Calculated properties

Calculations on ScCrB₄ (No. 47) with GGA-PBE yield a net spin moment of 0.19 μ_B/atom.
Calculations on YRu₃SnSi (No. 187) (+3.6% biaxial strain in the (0001) plane, other dimensions held) with RPBE yield a calculated band gap of 0.00 eV.
With CHGNet 0.3.0 (machine-learned potential), we obtain for a sheet of Sb2Se2Te (remark: without LO-TO splitting) a highest phonon wavenumber at q = 0 (without LO–TO splitting) of 125 cm^-1.
With r2SCAN+rVV10, we obtain for a sheet of lead iodide (remark: doubtful: it includes the strain energy of another functional's geometry) a ΔE_f of -0.94 eV atom⁻¹.
With MACE-MPA-0 (machine-learned potential), we obtain for Heusler Rh₂CuSn (No. 225) (+3.6% biaxial strain in the (001) plane) a frequency of the lowest Γ-point optical mode (negative values denote imaginary frequencies) of 140.6 cm^-1.
With GGA-PBEsol, we obtain for a sheet of Cr₃Se₄ (+2% uniaxial strain along a shortest lattice vector, other dimensions held) a net spin moment of 1.43 μ_B/atom.
Calculations on SnZnTe₂ (No. 123) with rSCAN yield an average DOS within approximately ±0.2 eV of the Fermi level of 0.526 states/eV per atom and a mean Fermi speed of 7.491 10⁵ m/s.
With HSE, we obtain for tin dioxide (No. 137) a calculated band gap of 2.62 eV. When SnO2 (tetragonal) is measured, the band gap is 3.6 eV (bulk value).
With PBE+D3(BJ), we obtain for Li₂GeTeO₆ (No. 146) (-1.5% biaxial strain in the (11-20) plane) (remark: doubtful) a direction-averaged hole mass m_h (harmonic mean) of 1.948 m_0.
Calculations on Al₃As₂Sb (No. 44) with GGA-PBEsol yield a theoretical density of 3.917 g cm⁻³, a mean NN distance of 2.492 Å, a unit-cell edge length a of 4.134 Å, a lattice parameter b of 12.39 Å, a unit-cell edge length c of 5.835 Å and an average nearest-neighbor distance at the 4-coordinate Al site of 2.532 Å.
With GGA-PBE, we obtain for Cd₃AsBi (No. 67) a mean atomic volume of 29.9 Å3/atom.
Calculations on Pb2SSe (P-4m2) with GGA-PBEsol yield a m_e* of 0.45 m_0.